Simulation summary

InB2N3, two-dimensional structure, +3% uniaxial strain in its plane, at right angles to a shortest lattice vector; DFT-PBE; ΔE vs. the undeformed cell 15.01 meV per atom; 2D uniaxial stress σ (positive in tension) 4.667 N/m
PdNiGeSi in Pmm2; optB86b-vdW; cell volume per atom 14 Å³ per atom